Computed values

clean Ru(0001) surface versus an a-Al2O3 surface with 7.2 OH groups per nm², initial uptake of isopropoxodimethylaluminium after the inhibitor acetic acid (100 Pa; a layer with a one-molecule gap in each cell wherever it stays), precursor gas at 10 Pa by transition-state theory on optB88-vdW//r2SCAN+rVV10 (no better than guessing on published processes) (remark: r2SCAN+rVV10 missed its lab check on sticking probabilities; first steps on ideal surfaces, not a film's selectivity; one patch of a glass that a learned potential made; the limits are for a further step that takes 1 s or no time; the slab has a lower form; this approach missed its lab check on selectivity; uptake on Al2O3 may be too low; uptake on Ru(0001) may be too low) -> lower bound on log10 of the ratio of uptake rates, Ru(0001) to Al2O3, at 150 °C -0.8, lower bound on log10 of the ratio of uptake rates, Ru(0001) to Al2O3, at 350 °C 1.9, upper limit of log10(R_Ru(0001)/R_Al2O3) for uptake at 150 °C 5.6, upper limit of log10(R_Ru(0001)/R_Al2O3) for uptake at 350 °C 4.3